Calculated properties

hydroxylated monoclinic HfO2(-111), with 2.3 terminal OH and 2.3 bridging OH per nm², reaction O-H* + MoCl5 → O-MoCl4* + HCl (with that O pulled off the surface), 1.31 nm² cell by r2SCAN+rVV10 (remark: this method missed its lab check on barriers; a lower path may exist; other bonds change too) → apparent barrier (transition state vs. separated reactants) -2.04 eV
amorphous SiO2 with 4.1 OH per nm², reaction O-[C10H23Si]* + HfCl4 → O-HfCl3* + [C10H23Si]Cl at a full inhibitor layer of (dimethylamino)dimethyl(octyl)silane (bound by SiMe2(nOct)(NMe2) + H* → SiC10H23* + C2H7N; 2.8 per nm²), 1.45 nm² cell, gas at 10 Pa by transition-state theory on optB88-vdW//r2SCAN+rVV10 (remark: not checked against measurements; an unconfirmed saddle; one patch of a glass that a learned potential made; the slab has a lower form; with estimated vibrations) → log10 of net reaction events per site per second at 150 °C, disregarding competing reactions -19.7, log10 of net reaction events per site per second at 250 °C, disregarding competing reactions -16.1, log10 of net reaction events per site per second at 350 °C, disregarding competing reactions -13.7
(110) face of tungsten with a half monolayer of atomic oxygen adsorbed in threefold hollow positions (2×1 periodicity), reaction RuCp2 → C10H9Ru* + H* (by C-H scission, with the H going to the surface's O; RuCp2 = bis(cyclopentadienyl)ruthenium), 1.13 nm² surface unit cell, gas-phase pressure of 10 Pa by transition-state theory on rev-vdW-DF2//r2SCAN+rVV10 (remark: this method missed its lab check on sticking probabilities; the product can fall back, so it assumes a further step that takes 1 s; with estimated vibrations) → log10 of net reaction events per site per second at 150 °C, disregarding competing reactions -9.8, log10 of net reaction events per site per second at 250 °C, disregarding competing reactions -10.4, log10 of net reaction events per site per second at 350 °C, disregarding competing reactions -10.8, log10 of net reaction events per site per second at 450 °C, disregarding competing reactions -11.1
bare TiN(100) slab, H2 adsorbed on a full inhibitor layer of benzenethiol (bound by PhSH → C6H5S* + ½ H2; 2.8 per nm²), 1.78 nm² surface unit cell by r2SCAN+rVV10 → dipole moment change per cell upon adsorption (positive end outward = positive) 0.02 e Å, adsorption-induced work function change -0.02 eV, zero-point correction to the adsorption energy, ΔE_ZPE 0.14 eV, molar entropy of adsorption (harmonic) at 250 °C and 1 bar -113 J/(mol K)